Computed values

Task: estimate the r²SCAN+rVV10 result for CdI2-type NiO₂.
Answer: E_form -0.93 eV/atom

Q: What does DFT-LDA give for MnAg3Se4 in I-42m (spins ferromagnetic) (remark: doubtful: it includes the strain energy of another functional's geometry)?
A: The E_form is 0.05 eV/atom.

Task: estimate the r²SCAN+rVV10 result for orthorhombic Ni2 Te1 in No. 63.
Answer: E_form -0.06 eV/atom

Task: estimate the DFT (PBEsol) result for tetragonal Ag5 Al4 Mg1 in No. 123.
Answer: E_form -0.08 eV/atom